Calculated properties

Co7NiGe4 [C2/m] / HSE06 (remark: doubtful: the cell isn't fully relaxed) / net spin moment: 0.8 Bohr magnetons per atom
Co5Ni7 [Cmmm] / HSE06 / net spin moment: 1.3 Bohr magnetons per atom